DFT results

Task: estimate the transition-state theory on r2SCAN+rVV10 result for the reaction CHO2* + H2 → HCOOH + H* at a full inhibitor layer of HCOOH (bound by HCOOH → CHO2* + ½ H2; 5.6 per nm²) on TiN (100), bare (1.78 nm² slab cell, gas phase at 10 Pa) (remark: this method missed its lab check on layers' densities and losses; a higher saddle may lie on the way).
Answer: Arrhenius activation energy of the reaction from the adsorbed state at 250 °C 1.95 eV, log10(A / s⁻¹) for the reaction from the adsorbed state at 250 °C 10.4, log10 of the rate constant from the adsorbed state in s⁻¹ at 250 °C -8.4, log10(k_rev/s⁻¹) at 250 °C 10.7 and lg of the reactive collision probability at the surface at 250 °C -25.5

Q: What does transition-state theory on r2SCAN+rVV10 give for the reaction Al(iBu)3 → C12H26Al* + H* (by C-H scission; Al(iBu)3 = triisobutylaluminium) at a full inhibitor layer of butanethiol (bound by BuSH → C4H9S* + ½ H2; 5.7 per nm²) on clean Ru(0001) (1.57 nm² slab cell, gas phase at 10 Pa) (remark: not checked against measurements; from a constrained structure, not a true saddle; the inhibitors move aside, over an unknown barrier; with estimated vibrations)?
A: The Arrhenius activation energy of the reaction from the adsorbed state at 250 °C is 3.33 eV, the log10(A / s⁻¹) for the reaction from the adsorbed state at 250 °C is 13.0, the log10 of the rate constant from the adsorbed state in s⁻¹ at 250 °C is -19.1 and the lg of the reactive collision probability at the surface at 250 °C is -32.9.